DFT results

optB86b-vdW predicts that Y3Ag3Al7Ge (P1) (far pair) has a density of states within about 0.4 eV of the Fermi level of 0.398 states/eV per atom.